DFT results

A Ti atom (bonded to 4 O, and to O of the surface) of intact adsorbed Ti(OEt)4 on α-cristobalite SiO2(101) with 4.9 single silanols per nm² (coverage 0.61 per nm²) was studied in r2SCAN ΔSCF on r2SCAN+rVV10 geometries (remark: its lab check passed, but had no case like this; its calibration, in a metal, may not carry over; less sure for a transition metal in a compound), where its core-level Ti 2p3/2 binding energy (from the vacuum level of the adsorbate-free surface, calibrated to one measured line) equals 462.60 eV.